First-principles data

At the TPSS level, Ga₂NbTiAs₂ [No. 99] shows a mean density of states in a window of roughly ±0.2 eV centred on EF of 0.494 states/eV per atom. According to r2SCAN+rVV10, Cu₄IrTi [No. 216] has a mean density of states in a window of roughly ±0.2 eV centred on EF of 0.776 states/eV per atom. According to SCAN, ZrVSe3Te [P3m1] has a mean density of states in a window of roughly ±0.2 eV centred on EF of 0.327 states/eV per atom, a spin polarization near EF of 71.89 % and a maximum site-projected spin moment of 1.597 Bohr magnetons. At the PBEsol level, ZrCuSi2 [P4/nmm] shows a mean density of states in a window of roughly ±0.2 eV centred on EF of 0.423 states/eV per atom.